Calculated properties

| crystal | space group | functional | E_form [eV atom⁻¹] |
|---|---|---|---|
| Co4 Ga1 Mn1 Si1 V1 | I4₁md | r²SCAN | -0.41 |
| Tm3S2 | R-3m | r²SCAN | -1.78 |
| Ga2 O7 Pt2 | P2/m | r²SCAN | -1.28 |
| Ca3 Pd4 Y1 | Im3̄m | r²SCAN | -0.72 |